With HSE06, we obtain for Ga₃InBP₅ (space group R3m) a calculated energy band gap of 0.9 eV.
Calculations on ZrTiCl4F2 (space group I4/mmm) with r2SCAN yield a formation enthalpy of -2.5 eV atom⁻¹.
Calculations on SnScAl₂ (space group P4/mmm) with PET-OMat-S (machine-learned potential) yield a single-crystal elastic constant C44 of 36.70 GPa, a ν_VRH of 0.317, a polycrystalline longitudinal elastic wave velocity vl of 4.942 km s⁻¹, a polycrystalline shear wave velocity of 2.556 km s⁻¹ and a θD from elastic constants of 315.3 K.
With MS-B86bl, we obtain for Y2NiZn (space group Amm2) an atomic volume of 22 Å^3/atom.
With r2SCAN, we obtain for In₃Na₂Br₄Cl (space group C2/m) an average bond length from Br to its 6 closest atoms of 3.195 Å and an average bond length from Cl to its 6 closest atoms of 3.049 Å.
Calculations on CuZn₃ (space group P6₃/mmc) with r2SCAN+rVV10 yield an atomic volume of 13 Å^3/atom.
Calculations on 3R-WS2 (space group R3m) (+2.4% shear strain between [11-20] and [1-100]) with rVV10 yield an E(ε) − E(0) of 2.891 meV per atom and a shearing stress of 2.078 GPa.
Calculations on VGeSb (space group I4mm) with HSE06 yield a θD from elastic constants of 457.4 K.